First-principles data

Within RPBE at r²SCAN's lattice, a Mg_Si center in Si (silicon) (charge -1, C3v but nearly Td symmetry) is found to have a mean Mg–Si distance over 3 neighbors of the defect Mg atom in a 64-site cell with one k-point of 2.497 Å.